Calculated properties

Q: What does HSE06 give for vacant O site near the boundary between non-crystalline SiO2 and non-crystalline InGaZnO4 (model 2) (0.5 Å deep in a-InGaZnO4, measured from interface 1) (remark: one site in one model; one charge is only metastable; includes a wider rearrangement of the stack; the carrier is trapped on other atoms nearby; this method missed its lab check)?
A: The transition level above valence band of amorphous InGaZnO4 (0/-1) is 4.06 eV.